DFT results

Q: What does r2SCAN give for tetragonal Nb7W [No. 139]?
A: The average volume per atom is 17.7 Å3/atom.

Q: What does r2SCAN give for triclinic In5SnSb3Te (2-10) [No. 1]?
A: The surface energy γ is 0.44 J/m2.

Q: What does r2SCAN with spin-orbit coupling give for YCu3S3 [R-3] (temperature: 300, doping: 20)?
A: The conductivity effective mass at an electron concentration of 10²⁰ cm⁻³ and 300 K is 0.87 mₑ, the peak thermoelectric power factor (PF) for electrons at 300 K with a constant relaxation time of 10 fs is 14.1 μW/(cm K²), the maximum n-type power factor along the best axis at 300 K (τ = 10 fs) is 14.7 μW/(cm K²), the inertial (conductivity) effective mass at 300 K with 10²⁰ holes/cm³ is 0.85 mₑ, the power factor S²σ at optimal hole doping at 300 K for a relaxation time of 10 fs is 8.5 μW/(cm K²) and the maximum p-type power factor along the best axis at 300 K (τ = 10 fs) is 12.2 μW/(cm K²).

Q: What does r2SCAN give for monoclinic Pd7Te3 [No. 12]?
A: The heat of formation is -0.21 eV/atom.